Computed values

Formula; Symmetry; System; Functional; Remark; Result
GaBa6Sb2; P31m; neutral point defect O_i, 27-atom cell; AM05; -; mean density of states in a window of roughly ±0.4 eV centred on EF 0.762 states/eV per atom
CdCa2Sb2; Pnma; (100) surface plane, 10.7 Å film; r2SCAN+rVV10; -; calculated smallest direct gap 1.081 eV
InGa4P5; I-4m2; -; OFR2; -; hole effective mass (harmonic mean over directions) 0.217 m0
Zn3PBrI2; Pm; neutral point defect V_I (3-fold site), 28-atom cell; DFT-r2SCAN; -; "total spin moment ms of the cell 1 μ_B; largest atomic spin magnetic moment 0.091 μ_B"
HfS2; R-3m; 2D form, 2 layers; r2SCAN+rVV10; -; calculated smallest direct gap 2.390 eV
CuIr3La4; Pmm2; neutral point defect V_Ir (site 3 of 3), 32-atom cell, from the pure elements; DFT-HSE06; doubtful: it includes the strain energy of another functional's geometry; defect formation energy 1.31 eV
Ru2Rh2Co; Immm; -; DFT-r2SCAN; -; magnetic moment 0.33 μB per atom
Zn3Hg3Cd2S8; P-4; point defect Bi_Zn (site 1 of 2), 1 in 6; SevenNet-l3i5 (machine-learned potential); -; substitution energy E_sub 1.67 eV